Computed values

TaPt3Ni (space group C2/c) by HSE06 -> mean density of states in a window of roughly ±0.2 eV centred on EF 0.548 states/eV per atom